| crystal | symmetry | system | theory | theoretical bandgap energy [eV] | lab value |
|---|---|---|---|---|---|
| tetragonal O3W | P4/nmm | -0.5% isotropic strain within the (100) plane | r2SCAN | 0.94 | unstrained O3W (P21/c): band gap = 2.7 eV (indirect) |